GaAl₂N₂Sb (Cm, No. 8)
functional: PET-MAD-S 1.6 (machine-learned potential)
volume: 14.7 Å3/atom

HfTaPdSi₂ (Cm, No. 8)
functional: RPA@r2SCAN
enthalpy of mixing ΔH_mix from the Immm end members Hf₂PdSi₂ and Ta₂PdSi₂: -18.77 meV per atom